Computed values

According to DD-PBE0 on HSE06 geometries, a Ti–Al defect pair (Ti_Hf–Al_Hf) in m-hafnium dioxide (charge 0, spin 1/2, about C1 symmetry, nucleus: O with 1 Al at 2.10 Å, 1 Ti at 2.24 Å and 1 Hf at 2.26 Å, with the most spin) (remark: a lower, rearranged state exists) has an isotropic part of the ¹⁷O hyperfine tensor of -47.9 MHz, an anisotropic part b of the ¹⁷O hyperfine interaction (A∥ = a_iso + 2b) of -128 MHz, a ¹⁷O NQCC of -14.2 MHz and a spin-up minus spin-down electron count in the atom's Voronoi cell of 0.879 electrons.
At the PBEsol on HSE06 geometries level, Zr-site Rh in baddeleyite (zirconium oxide) (charge +1, spin 1, about C1 symmetry, nucleus: O with 1 Rh at 2.03 Å and 3 Zr at 2.19 to 2.32 Å, 2.03 Å from the atom with the most spin) shows an isotropic part of the ¹⁷O hyperfine tensor of 0.45 MHz, an anisotropic part b of the ¹⁷O hyperfine interaction (A∥ = a_iso + 2b) of 2.82 MHz, a ¹⁷O NQCC of -3.74 MHz and a spin-up minus spin-down electron count in the atom's Voronoi cell of 0.060 electrons.
At the PBEsol on HSE06 geometries level, a Ta–N defect pair (Ta_Hf–N_O) in ordered Hf0.5Zr0.5O2 in Pc, No. 7 (polar orthorhombic phase, Hf and Zr in alternate (001) planes, charge +1, spin 1/2, on the O site with 2 Hf and 1 Zr at a mean 2.11 Å, about C1 symmetry, nucleus: O with 1 Ta at 2.07 Å, 1 Hf at 2.08 Å and 1 Zr at 2.20 Å, 2.64 Å from the atom with the most spin) (remark: this charge is never the stable one) shows an isotropic part of the ¹⁷O hyperfine tensor of -6.12 MHz, an anisotropic part b of the ¹⁷O hyperfine interaction (A∥ = a_iso + 2b) of -8.71 MHz, a ¹⁷O NQCC of 1.38 MHz and a spin-up minus spin-down electron count in the atom's Voronoi cell of 0.053 electrons.
According to PBEsol on HSE06 geometries, Re on Al's site in α-Al2O3 in R-3c (charge -1, spin 1/2, about C1 symmetry, nucleus: O with 3 Al at 1.81 to 1.93 Å and 1 Re at 2.09 Å, 2.09 Å from the atom with the most spin) has an isotropic part of the ¹⁷O hyperfine tensor of -1.15 MHz, an anisotropic part b of the ¹⁷O hyperfine interaction (A∥ = a_iso + 2b) of -6.12 MHz, a ¹⁷O NQCC of 2.83 MHz and a spin-up minus spin-down electron count in the atom's Voronoi cell of 0.055 electrons.
According to HSE06, a Na–Na defect pair (Na_Mg–Na_Mg) in magnesia in Fm-3m, No. 225 (charge -1, spin 1/2, about C2v symmetry, nucleus: O with 4 Mg at 2.05 to 2.19 Å and 2 Na at 2.30 Å, with the most spin) (remark: HSE06, which gave the structure, may spread the hole too far) has an isotropic part of the ¹⁷O hyperfine tensor of -34.3 MHz, an anisotropic part b of the ¹⁷O hyperfine interaction (A∥ = a_iso + 2b) of -103 MHz, a ¹⁷O NQCC of -13.0 MHz, a nuclear quadrupole coupling asymmetry η of 0.09, a spin-up minus spin-down electron count in the atom's Voronoi cell of 0.675 electrons and a s contribution to the site's PAW-sphere spin magnetisation of 0.009 electrons.
At the HSE06 level, a Zn–Mg defect pair (Zn_Ga–Mg_Ga) in monoclinic gallia (charge 0, spin 1, on the Ga site with 4 O at a mean 1.84 Å and the Ga site with 6 O at a mean 2.00 Å, about C1 symmetry, nucleus: O with 2 Ga at 1.90 to 2.06 Å and 1 Zn at 2.01 Å, 3.15 Å from the atom with the most spin) (remark: the ground state is unsure) shows an isotropic part of the ¹⁷O hyperfine tensor of -32.9 MHz, an anisotropic part b of the ¹⁷O hyperfine interaction (A∥ = a_iso + 2b) of -56.9 MHz, a ¹⁷O NQCC of -10.1 MHz, a nuclear quadrupole coupling asymmetry η of 0.28, a spin-up minus spin-down electron count in the atom's Voronoi cell of 0.732 electrons and a s contribution to the site's PAW-sphere spin magnetisation of 0.013 electrons.
According to DD-PBE0 on HSE06 geometries, Hf-site Cu in hafnium orthosilicate in I41/amd, No. 141 (charge +1, spin 2, about C1 symmetry, nucleus: O with 1 Si at 1.71 Å and 1 Hf at 2.39 Å, 2.45 Å from the atom with the most spin) (remark: a lower, rearranged state exists) has an isotropic part of the ¹⁷O hyperfine tensor of -13.9 MHz, an anisotropic part b of the ¹⁷O hyperfine interaction (A∥ = a_iso + 2b) of -32.5 MHz, a ¹⁷O NQCC of -14.3 MHz and a spin-up minus spin-down electron count in the atom's Voronoi cell of 0.883 electrons.
According to HSE06, S on O's site next to interstitial H in alpha-quartz SiO2 in P3221 (charge 0, spin 1/2, about C1 symmetry, nucleus: O with 2 Si at 1.61 Å, 2.57 Å from the atom with the most spin) (remark: this charge is never the stable one) has an isotropic part of the ¹⁷O hyperfine tensor of -7.38 MHz, an anisotropic part b of the ¹⁷O hyperfine interaction (A∥ = a_iso + 2b) of -3.28 MHz, a ¹⁷O NQCC of -5.57 MHz, a nuclear quadrupole coupling asymmetry η of 0.22, a spin-up minus spin-down electron count in the atom's Voronoi cell of 0.018 electrons and a s contribution to the site's PAW-sphere spin magnetisation of 0.001 electrons.